Computed values

formula & space group & method & result \\
\hline
NaCa2Rh2H9 & P-3m1 & r2SCAN & ρ$_{ph}$(300 K) along the best-conducting direction (r2SCAN) 24.57 micro-ohm cm; ratio of the largest to the smallest principal resistivity calculated with r2SCAN 1.87; ρ$_{ph}$(77 K) from Ziman's formula with r2SCAN 3.57 micro-ohm cm; temperature coefficient of the phonon-limited resistivity at room temperature in r2SCAN 0.573 % per K; Drude relaxation time at room temperature (r2SCAN) 25.6 fs; plasma energy ħω_p (r2SCAN) 2.32 eV \\
Na$_5$Co$_2$Al$_3$O$_{10}$ & C2/m & HSE06 & calculated VBM–CBM gap 4.83 eV \\